DFT results

## ordered Mg0.5Zn0.5O [Pmc2_1], substitutional Pb impurity at the Zn site, atomically ordered alloy, each species in equilibrium with its pure elemental phase
r2SCAN with HSE06 band edges results
remark: not checked against measurements
formation energy ΔE_f with the Fermi level at the center of the bandgap: 2.17 eV
ground-state defect charge for E_F − E_V = E_g/2: 1 e

## orthorhombic antimony selenide, substitutional Sr impurity at the Sb site, substitutional on Wyckoff site 4c, surrounded by 6 selenium atoms at a mean 2.95 Å, atoms taken from and returned to the pure elements
r2SCAN+rVV10 with HSE06 band edges results
remark: not checked against measurements
formation energy ΔE_f with the Fermi level at the center of the bandgap: -3.88 eV
ground-state defect charge for E_F − E_V = E_g/2: -1 e

## tetragonal perovskite lead titanate, substitutional vanadium impurity at the Ti site, atoms exchanged with reservoirs of the pure elements
rev-vdW-DF2 with HSE06 band edges results
remark: not checked against measurements
formation energy ΔE_f with the Fermi level at the center of the bandgap: 2.09 eV
ground-state defect charge for E_F − E_V = E_g/2: 1 e

## ordered Ga0.75Al0.25P [P-43m], substitutional Mo impurity at the Al site, atomically ordered alloy, each species in equilibrium with its pure elemental phase
rev-vdW-DF2 with HSE06 band edges results
remark: not checked against measurements
formation energy ΔE_f with the Fermi level at the center of the bandgap: 3.04 eV
ground-state defect charge for E_F − E_V = E_g/2: 0.00 e

## cubic dysprosium oxide, substitutional Zr impurity at the Dy site, 8a site, 6-fold coordinated by O, average neighbour distance 2.28 Å, with elemental reservoirs
rev-vdW-DF2 with HSE06 band edges results
remark: the guest's 4f shell is frozen; not checked against measurements
formation energy ΔE_f with the Fermi level at the center of the bandgap: -0.58 eV

## monoclinic As2Se3 [P21/c], Ca on As's site, on the 4e site with 3 Se neighbours at a mean 2.42 Å, with the pure elements as reservoirs
r2SCAN+rVV10 with HSE06 band edges results
remark: not checked against measurements
formation energy ΔE_f with the Fermi level at the center of the bandgap: -3.05 eV
ground-state defect charge for E_F − E_V = E_g/2: -1 e

## ordered In0.25Al0.75P [P-43m], Ar at an interstitial site, atomically ordered alloy, each species in equilibrium with its pure elemental phase
r2SCAN with HSE06 band edges results
remark: a lower state may be missing; not checked against measurements
formation energy ΔE_f with the Fermi level at the center of the bandgap: 5.12 eV
ground-state defect charge for E_F − E_V = E_g/2: 0.00 e

## tetragonal BaTiO3 [P4mm], C on O's site, on the 2c site with 2 Ti neighbours at a mean 1.99 Å, with the pure elements as reservoirs
rev-vdW-DF2 with HSE06 band edges results
remark: the perfect host is probably unstable at 0 K; an unsure finite-size correction; not checked against measurements
formation energy ΔE_f with the Fermi level at the center of the bandgap: 3.74 eV
ground-state defect charge for E_F − E_V = E_g/2: 6 e

## Al7BN8 [Cm], substitutional Ce impurity at the Al site, ordered alloy, 4-fold N-coordinated 4b site, mean host bond length 1.90 Å, pure-element chemical potentials
r2SCAN with HSE06 band edges results
remark: not converged with the cell's size; not checked against measurements
formation energy ΔE_f with the Fermi level at the center of the bandgap: 2.18 eV
ground-state defect charge for E_F − E_V = E_g/2: 1 e

## Aurivillius-phase SrBi2Ta2O9 [Cmc21], interstitial N, with the pure elements as reservoirs
r2SCAN with HSE06 band edges results
remark: a lower state may be missing; not checked against measurements
formation energy ΔE_f with the Fermi level at the center of the bandgap: 2.67 eV
ground-state defect charge for E_F − E_V = E_g/2: 3 e

## ordered Mg0.25Zn0.75Se [P-43m], substitutional B impurity at the Mg site, atomically ordered alloy, each species in equilibrium with its pure elemental phase
r2SCAN with HSE06 band edges results
remark: not checked against measurements
formation energy ΔE_f with the Fermi level at the center of the bandgap: 3.63 eV
ground-state defect charge for E_F − E_V = E_g/2: 1 e

## InAlP2 [P-4m2], Ir on Al's site, with the pure elements as reservoirs
rev-vdW-DF2 with HSE06 band edges results
remark: a lower state may be missing; not checked against measurements
formation energy ΔE_f with the Fermi level at the center of the bandgap: 2.37 eV
ground-state defect charge for E_F − E_V = E_g/2: 0.00 e

## calcium fluoride [Fm-3m], Ar at an interstitial site, atoms exchanged with reservoirs of the pure elements
rev-vdW-DF2 with HSE06 band edges results
remark: a lower state may be missing; not checked against measurements
formation energy ΔE_f with the Fermi level at the center of the bandgap: 3.31 eV
ground-state defect charge for E_F − E_V = E_g/2: 0.00 e

## bixbyite lanthanum oxide, Na at an interstitial site, atoms exchanged with reservoirs of the pure elements
r2SCAN with HSE06 band edges results
remark: a lower state may be missing; not checked against measurements
formation energy ΔE_f with the Fermi level at the center of the bandgap: -0.07 eV
ground-state defect charge for E_F − E_V = E_g/2: 1 e

## YAl3N4 [Cm], Se on N's site, an ordered alloy, on the 2a site with 4 Al neighbours at a mean 2.02 Å, with the pure elements as reservoirs
r2SCAN with HSE06 band edges results
remark: not converged with the cell's size; not checked against measurements
formation energy ΔE_f with the Fermi level at the center of the bandgap: -0.50 eV
ground-state defect charge for E_F − E_V = E_g/2: 1 e

## galena (PbS) [Fm-3m], Cd on Pb's site, with the pure elements as reservoirs
r2SCAN+rVV10 with HSE06 band edges results
remark: not checked against measurements
formation energy ΔE_f with the Fermi level at the center of the bandgap: 0.08 eV
ground-state defect charge for E_F − E_V = E_g/2: 0.00 e

## ordered In0.125Al0.875N [Cm], Pt at an interstitial site, atomically ordered alloy, each species in equilibrium with its pure elemental phase
hybrid DFT (HSE06) results
remark: a lower state may be missing; a hybrid suits this metal reservoir poorly; not checked against measurements
formation energy ΔE_f with the Fermi level at the center of the bandgap: 5.34 eV
ground-state defect charge for E_F − E_V = E_g/2: 0.00 e
formation energy in the +4 charge state with the Fermi level at the valence band maximum: 1.92 eV
formation energy in the +2 charge state with the Fermi level at the valence band maximum: 3.06 eV
formation energy in the +1 charge state with the Fermi level at the valence band maximum: 4.01 eV
formation energy in the 0 charge state with the Fermi level at the valence band maximum: 5.34 eV

## wurtzite cadmium selenide [P6_3mc], Pd at an interstitial site, atoms exchanged with reservoirs of the pure elements
rev-vdW-DF2 with HSE06 band edges results
remark: a lower state may be missing; not checked against measurements
formation energy ΔE_f with the Fermi level at the center of the bandgap: 1.15 eV
ground-state defect charge for E_F − E_V = E_g/2: 0.00 e

## ordered In0.25Al0.75As [P-43m], substitutional Cr impurity at the Al site, atomically ordered alloy, each species in equilibrium with its pure elemental phase
rev-vdW-DF2 with HSE06 band edges results
remark: not checked against measurements
formation energy ΔE_f with the Fermi level at the center of the bandgap: 2.06 eV
ground-state defect charge for E_F − E_V = E_g/2: 0.00 e

## ordered Mg0.5Zn0.5Se [P-4m2], substitutional Cl impurity at the Se site, atomically ordered alloy, each species in equilibrium with its pure elemental phase
hybrid DFT (HSE06) results
remark: not checked against measurements
formation energy ΔE_f with the Fermi level at the center of the bandgap: -0.41 eV
ground-state defect charge for E_F − E_V = E_g/2: 1 e
formation energy in the +1 charge state with the Fermi level at the valence band maximum: -1.88 eV

## 3R-molybdenum disulfide [R3m], Pt at an interstitial site, atoms exchanged with reservoirs of the pure elements
rev-vdW-DF2 with HSE06 band edges results
remark: a lower state may be missing; not checked against measurements
formation energy ΔE_f with the Fermi level at the center of the bandgap: 2.01 eV
ground-state defect charge for E_F − E_V = E_g/2: 0.00 e

## ordered GeSe0.25S0.75 [P-1], substitutional Ir impurity at the Ge site, ordered alloy, site 2i, nearest neighbors S ×2 and Se ×1, mean distance 2.48 Å, μ set to pure-element values
hybrid DFT (HSE06) results
remark: a hybrid suits this metal reservoir poorly; not checked against measurements
formation energy ΔE_f with the Fermi level at the center of the bandgap: 0.59 eV
ground-state defect charge for E_F − E_V = E_g/2: -1 e
formation energy in the +1 charge state with the Fermi level at the valence band maximum: -0.10 eV
formation energy in the 0 charge state with the Fermi level at the valence band maximum: 0.62 eV
formation energy in the -1 charge state with the Fermi level at the valence band maximum: 1.41 eV
formation energy in the -2 charge state with the Fermi level at the valence band maximum: 2.63 eV

## silicon carbodiimide nitride [Aea2], substitutional Ni impurity at the Si site, atoms exchanged with reservoirs of the pure elements
rev-vdW-DF2 with HSE06 band edges results
remark: not checked against measurements
formation energy ΔE_f with the Fermi level at the center of the bandgap: 5.17 eV
ground-state defect charge for E_F − E_V = E_g/2: -1 e

## Mg3CdTe4 [P-43m], interstitial H, an ordered alloy, with the pure elements as reservoirs
r2SCAN+rVV10 with HSE06 band edges results
remark: a lower state may be missing; not checked against measurements
formation energy ΔE_f with the Fermi level at the center of the bandgap: 1.30 eV
ground-state defect charge for E_F − E_V = E_g/2: 1 e

## ordered Mg0.125Zn0.875Se [F-43m], substitutional Ni impurity at the Zn site, ordered alloy, site 24g, 4 × Se at ⟨d⟩ = 2.46 Å, μ_i = μ_i(elemental) for every species
hybrid DFT (HSE06) results
remark: a hybrid suits this metal reservoir poorly; not checked against measurements
formation energy ΔE_f with the Fermi level at the center of the bandgap: 0.86 eV
ground-state defect charge for E_F − E_V = E_g/2: 0.00 e
formation energy in the 0 charge state with the Fermi level at the valence band maximum: 0.86 eV
formation energy in the -1 charge state with the Fermi level at the valence band maximum: 2.75 eV

## cubic strontium titanate, substitutional Nb impurity at the Sr site, atoms exchanged with reservoirs of the pure elements
rev-vdW-DF2 with HSE06 band edges results
remark: not checked against measurements
formation energy ΔE_f with the Fermi level at the center of the bandgap: 0.26 eV
ground-state defect charge for E_F − E_V = E_g/2: 3 e

## HfZrO4 [P21], Pt on Zr's site, an ordered alloy, with the pure elements as reservoirs
r2SCAN with HSE06 band edges results
remark: not checked against measurements
formation energy ΔE_f with the Fermi level at the center of the bandgap: 10.56 eV
ground-state defect charge for E_F − E_V = E_g/2: -1 e

## BiSbTe3 [P2/m], Er on Bi's site, an ordered alloy, with the pure elements as reservoirs
rev-vdW-DF2 with HSE06 band edges results
remark: an unsure finite-size correction; the guest's 4f shell is frozen; not checked against measurements
formation energy ΔE_f with the Fermi level at the center of the bandgap: -2.68 eV
ground-state defect charge for E_F − E_V = E_g/2: 0.00 e

## ordered Ga0.875Al0.125As [F-43m], substitutional Sc impurity at the Ga site, ordered alloy, site 24g, 4 × As at ⟨d⟩ = 2.46 Å, μ_i = μ_i(elemental) for every species
r2SCAN with HSE06 band edges results
remark: not checked against measurements
formation energy ΔE_f with the Fermi level at the center of the bandgap: -0.67 eV
ground-state defect charge for E_F − E_V = E_g/2: 0.00 e

## ordered Ga0.25Al0.75P [P-43m], substitutional Bi impurity at the Ga site, atomically ordered alloy, each species in equilibrium with its pure elemental phase
r2SCAN with HSE06 band edges results
remark: not checked against measurements
formation energy ΔE_f with the Fermi level at the center of the bandgap: 2.77 eV
ground-state defect charge for E_F − E_V = E_g/2: 1 e

## luzonite-type Ga0.75Al0.25As, substitutional vanadium impurity at the Al site, atomically ordered alloy, each species in equilibrium with its pure elemental phase
r2SCAN with HSE06 band edges results
remark: not checked against measurements
formation energy ΔE_f with the Fermi level at the center of the bandgap: 1.09 eV
ground-state defect charge for E_F − E_V = E_g/2: 0.00 e

## ordered ZnSe0.25S0.75 [P-43m], substitutional Mn impurity at the Zn site, atomically ordered alloy, each species in equilibrium with its pure elemental phase
r2SCAN with HSE06 band edges results
remark: not checked against measurements
formation energy ΔE_f with the Fermi level at the center of the bandgap: -0.26 eV
ground-state defect charge for E_F − E_V = E_g/2: 0.00 e